DFT results

PtCu3 [Pm-3m], at 4.5 GPa by PBE => calculated E$_{gap}$ 0.0 eV; vs measured: PtCu3 (ordered L1_2, Pm-3m) at ambient pressure: band gap 0 eV (metallic, no gap)
CsCl-type CoAl, +2% [001] uniaxial strain, lateral dimensions fixed by r2SCAN => calculated E$_{gap}$ 0.0 eV; vs measured: unstrained CoAl (Pm-3m): band gap 0 eV (metallic, no gap)
KCdBi intermetallic [P4/nmm, No. 129] by HSE06 => calculated E$_{gap}$ 0.0 eV
BaSr3O4 [Pm-3m] by PBEsol => calculated E$_{gap}$ 2.3 eV